PBEsol ΔSCF on HSE06 geometries predicts that an O atom (bonded to 2 Ga at 1.81 to 1.91 Å and 1 Zn at 1.94 Å; 2.7 Å from the defect's centre; 2.3 Å into the amorphous In3GaZn2O8 from the interface) at an O vacancy with added NH (charge +3; spin moment 1 μB; 1.0 Å into the amorphous In3GaZn2O8 from the interface) in a stack of all-amorphous Al2O3-on-In3GaZn2O8 stack (remark: atoms' shifts narrowly missed their lab check; one small model of the interface; includes a wider rearrangement of the stack; atoms move off their sites) has an O 1s initial-state shift referenced to the same atom without the defect of 0.45 eV and a final-state term of ΔEB(O 1s) relative to the same atom in the defect-free model of -0.07 eV.